When MgZn3O4 (Amm2) (+1.5% uniaxial strain along [001]) is calculated with LDA, the ΔE vs. the undeformed cell is 0.951 meV per atom and the uniaxial stress (tension positive) is 1.685 GPa.